Compound	Symmetry	Method	Colour CIELAB (L*)	Colour CIELAB (a*)	Colour CIELAB (b*)	Colour CIELAB (C*)
cubic N1 Sn2 Ti6	Fm-3m, no. 225	DFT (r2SCAN)	77	1	5	5
orthorhombic N6 P1 Zr3	Cmc2_1, no. 36	DFT (r2SCAN)	52	1	-3	4
tetragonal Ir4 Rh1 V5	P4/mmm, no. 123	DFT (r2SCAN)	83	-1	-2	2
VCoB2	Pnma	DFT (r2SCAN)	78	1	4	4
cubic Ca1 Ni4 Y1	F-43m, no. 216	DFT (r2SCAN)	79	5	2	5
orthorhombic Au1 Pt3 Y4	Pmm2, no. 25	DFT (r2SCAN)	71	0.00	-3	3
tetragonal Ca1 Cu1 Ge2 Ni1	I-4m2, no. 119	DFT (r2SCAN)	64	6	-15	16
tetragonal Ge2 Hf1 Pd7	I4/mmm, no. 139	DFT (r2SCAN)	81	-3	0.00	3